DFT results

Formula; Symmetry; System; Method; Remark; Highest Γ-point phonon frequency [cm⁻¹]
BaAg2Br8; No. 97; uniaxial strain ∥ [110]: +2%, transverse dimensions constant; PET-MAD-S 1.6 (machine-learned potential); "doubtful: it relaxed to a cell whose proportions differ from the given one's by over 8%; without LO-TO splitting"; 247
CaIrSn; P4/nmm; +1.5% biaxial strain in the (001) plane; HSE06; without LO-TO splitting; 210
NaTaOCl4; C2; -1.6% biaxial strain in the (100) plane; MACE-MPA-0+D3(BJ) (machine-learned potential); without LO-TO splitting; 585
Ti4PtS5Se5; No. 156; -; rVV10; without LO-TO splitting; 335